Simulation summary

Q: What does B2GP-PLYP-D3(BJ)//ωB97X-D3(BJ) give for the gas-phase dissociative electron attachment e⁻ + Sn(NEtMe)3 → Sn(NEtMe)2⁻ + NEtMe (remark: not checked against measurements)?
A: The minimum energy thermochemically required for the reaction at 0 K is 0.35 eV.

Q: What does PBE0-D3(BJ)//ωB97X-D3(BJ) give for the gas-phase electron-impact dissociative ionization CoCl(CO)2 + e⁻ → Cl⁺ + Co(CO)2 + 2e⁻ (remark: not checked against measurements; the double hybrid and the other functionals disagree)?
A: The minimum energy thermochemically required for the reaction at 0 K is 16.89 eV.

Q: What does ωB97M-V//ωB97X-D3(BJ) give for F⁻ formation from gaseous CH2FI by electron-induced ion-pair dissociation, leaving CH2I⁺ (remark: not checked against measurements)?
A: The minimum energy thermochemically required for the reaction at 0 K is 9.65 eV.

Task: estimate the PBE0-D3(BJ)//ωB97X-D3(BJ) result for the dissociative attachment process e + SbH2Br → H + SbHBr⁻ in the gas phase (remark: not checked against measurements).
Answer: minimum energy thermochemically required for the reaction at 0 K 0.95 eV

Q: What does B2GP-PLYP-D3(BJ)//ωB97X-D3(BJ) give for the gas-phase ion-pair formation e⁻ + RuEt(CO) → Ru(CO)⁻ + C2H5⁺ + e⁻ (remark: not checked against measurements; spin-contaminated)?
A: The minimum energy thermochemically required for the reaction at 0 K is 9.53 eV.

Q: What does PBE0-D3(BJ)//ωB97X-D3(BJ) give for the gas-phase dissociative electron attachment e⁻ + SnCl2(NMe2) → SnCl(NMe2)⁻ + Cl (remark: not checked against measurements)?
A: The minimum energy thermochemically required for the reaction at 0 K is 1.42 eV.

Q: What does PBE0-D3(BJ)//ωB97X-D3(BJ) give for the gas-phase ion-pair formation e⁻ + ScCl3(SMe2) → ScCl3⁻ + Me2S⁺ + e⁻ (remark: not checked against measurements)?
A: The minimum energy thermochemically required for the reaction at 0 K is 7.96 eV.

Q: What does r²SCAN-D4//ωB97X-D3(BJ) give for Br⁻ formation from gaseous CrOBr by electron-induced ion-pair dissociation, leaving CrO⁺ (remark: not checked against measurements)?
A: The minimum energy thermochemically required for the reaction at 0 K is 8.89 eV.

Task: estimate the ωB97M-V//ωB97X-D3(BJ) result for the reaction BH3(AsH3)(g) + e⁻ → BH3(g) + AsH3⁺(g) + 2e⁻ (remark: not checked against measurements).
Answer: minimum energy thermochemically required for the reaction at 0 K 10.32 eV

Task: estimate the CCSD(T)//ωB97X-D3(BJ) result for the gas-phase electron-impact dissociative ionization e + Cu(OH)2 → Cu(OH)⁺ + OH + 2e (remark: not checked against measurements).
Answer: minimum energy thermochemically required for the reaction at 0 K 12.31 eV

Task: estimate the ωB97M-V//ωB97X-D3(BJ) result for the gas-phase dissociative ionization e⁻ + SiMe3(O2CH) → SiMe3⁺ + O2CH + 2 e⁻ (remark: not checked against measurements).
Answer: minimum energy thermochemically required for the reaction at 0 K 11.55 eV

Task: estimate the r²SCAN-D4//ωB97X-D3(BJ) result for dissociative attachment of an electron to an isolated Bi(SiH3) molecule yielding SiH3⁻ and atomic Bi (remark: not checked against measurements).
Answer: minimum energy thermochemically required for the reaction at 0 K 0.67 eV

Q: What does r²SCAN-D4//ωB97X-D3(BJ) give for the dissociative attachment process e + WCl3(OH) → Cl + WCl2(OH)⁻ in the gas phase (remark: not checked against measurements; a ground state's spin is unsure)?
A: The minimum energy thermochemically required for the reaction at 0 K is 2.76 eV.

Q: What does ωB97M-V//ωB97X-D3(BJ) give for the gas-phase dissociative ionization e⁻ + SiH3(NMe2) → SiH3⁺ + NMe2 + 2 e⁻ (remark: not checked against measurements)?
A: The minimum energy thermochemically required for the reaction at 0 K is 11.81 eV.

Q: What does CCSD(T)//ωB97X-D3(BJ) give for the gas-phase ion-pair formation e⁻ + ZrEtCl3 → ZrCl3⁻ + C2H5⁺ + e⁻ (remark: not checked against measurements; a ground state's spin is unsure)?
A: The minimum energy thermochemically required for the reaction at 0 K is 9.48 eV.

Task: estimate the r²SCAN-D4//ωB97X-D3(BJ) result for the gas-phase ion-pair formation e⁻ + Rh(hfac)(CO)2 → Rh(CO)2⁺ + hfac⁻ + e⁻ (hfac: hexafluoroacetylacetonato) (remark: not checked against measurements; a ground state's spin is unsure).
Answer: minimum energy thermochemically required for the reaction at 0 K 8.48 eV